Computed values

InGa2AlSb4 [Pmm2] was studied in PET-OMAD-S (machine-learned potential), where its Voigt–Reuss–Hill shear modulus equals 24.24 GPa, its E_VRH equals 61.98 GPa, its νH equals 0.278, its empirically estimated Vickers hardness equals 3.660 GPa, its polycrystalline P-wave velocity equals 3.861 km/s and its transverse sound velocity vt of the polycrystalline aggregate equals 2.140 km/s. Within MACE-MPA-0 (machine-learned potential), Fe7Co [P-6m2] is found to have a Voigt–Reuss–Hill shear modulus of 29.40 GPa, an E_VRH of 68.38 GPa, an elastic stiffness c11 of 101.1 GPa, an elastic stiffness c12 of 71.39 GPa, an elastic stiffness c13 of -36.59 GPa and an elastic stiffness c33 of 120.0 GPa. Within DFT (PBEsol), wurtzite boron monophosphide is found to have a Voigt–Reuss–Hill shear modulus of 164.0 GPa, an E_VRH of 372.2 GPa, an elastic stiffness c11 of 413.1 GPa, an elastic stiffness c12 of 63.04 GPa and an elastic stiffness c13 of 27.57 GPa. Experimentally, BP (F-43m) has a shear modulus of 136 GPa and a Young's modulus of 324 GPa. Within SevenNet-0 (machine-learned potential), WVN2 [P-3m1] is found to have a Voigt–Reuss–Hill shear modulus of 136.4 GPa, an E_VRH of 364.7 GPa, an elastic stiffness c11 of 570.9 GPa, an elastic stiffness c12 of 336.2 GPa, an elastic stiffness c13 of 212.5 GPa and an elastic stiffness c33 of 697.9 GPa. Within PET-OMat-S (machine-learned potential), Sn6SSe5 [C2/m] is found to have a Voigt–Reuss–Hill shear modulus of 22.39 GPa and an E_VRH of 58.22 GPa. Within r²SCAN+D3(BJ), H4MgZnO4 [C2/m] is found to have a Voigt–Reuss–Hill shear modulus of 42.06 GPa, an E_VRH of 103.4 GPa and a νH of 0.229. TaWCo6 [P-6m2] was studied in SevenNet-l3i5 (machine-learned potential), where its Voigt–Reuss–Hill shear modulus equals 76.24 GPa, its E_VRH equals 210.3 GPa, its elastic stiffness c11 equals 402.7 GPa, its elastic stiffness c12 equals 249.5 GPa, its elastic stiffness c13 equals 212.4 GPa and its elastic stiffness c33 equals 453.5 GPa. Within MACE-MPA-0 (machine-learned potential), Ba3ZrNbSnO9 [Amm2] is found to have a Voigt–Reuss–Hill shear modulus of 79.62 GPa and an E_VRH of 195.5 GPa. hexagonal-diamond germanium was studied in DFT (PBE), where its Voigt–Reuss–Hill shear modulus equals 43.64 GPa, its E_VRH equals 105.2 GPa, its elastic stiffness c11 equals 123.0 GPa, its elastic stiffness c12 equals 32.55 GPa, its elastic stiffness c13 equals 20.60 GPa and its elastic stiffness c33 equals 143.4 GPa. Measurements on Ge (Fd-3m) find a shear modulus of 54.5 GPa (isotropic aggregate from single-crystal elastic constants) and a Young's modulus of 128 GPa. Within PET-OMat-S (machine-learned potential), Co (cobalt metal) [Fd-3m] is found to have a Voigt–Reuss–Hill shear modulus of 77.56 GPa, an E_VRH of 202.4 GPa, an energy relative to hcp of 205.9 meV per atom, a νH of 0.305, a polycrystalline P-wave velocity of 5.674 km/s and a transverse sound velocity vt of the polycrystalline aggregate of 3.006 km/s. Experiment gives Co (P63/mmc) a shear modulus of 80 GPa (298 K) and a transverse speed of sound of 3000 m/s. Experiment gives Co (fcc + hcp) a Poisson's ratio of 0.32 (polycrystal, cast, mixed 33% fcc and 67% hcp). Experiment gives Co (hcp, P63/mmc) a longitudinal speed of sound of 5798 m/s, or 5.798 km/s (polycrystal). Experiment gives Co (α (hcp), P63/mmc) a Young's modulus of 210 GPa. HgZnS2 [P3m1] was studied in PET-OMat-S+D3(BJ) (machine-learned potential), where its Voigt–Reuss–Hill shear modulus equals 22.67 GPa, its E_VRH equals 60.63 GPa, its elastic stiffness c11 equals 86.29 GPa, its elastic stiffness c12 equals 46.41 GPa, its elastic stiffness c13 equals 44.63 GPa and its elastic stiffness c33 equals 121.1 GPa. BiRuTi2O6 [R3] was studied in SevenNet-l3i5 (machine-learned potential), where its Voigt–Reuss–Hill shear modulus equals 36.55 GPa, its E_VRH equals 101.5 GPa, its elastic stiffness c11 equals 209.2 GPa, its elastic stiffness c12 equals 146.3 GPa, its elastic stiffness c13 equals 123.0 GPa and its elastic stiffness c33 equals 172.6 GPa.